compound & space group & method & atomic volume [A^3/atom] \\
\hline
3R-niobium(IV) sulfide & R3m & vdW-DF-cx & 18.8 \\